[HSE06 on r2SCAN geometries] amorphous InGaZnO4 of low density (5.53 g/cm³), 96 O atoms, defect-free, quenched sample 8 (remark: such values missed their lab check; a learned potential made the glass): mean absolute ¹⁷O quadrupolar coupling constant C_Q over all sites = 4.16 MHz, mean abs(C_Q) of ¹⁷O (57 sites, O–metal CN = 3) = 5.15 MHz, mean abs(C_Q) of ¹⁷O (39 sites, O–metal CN = 4) = 2.72 MHz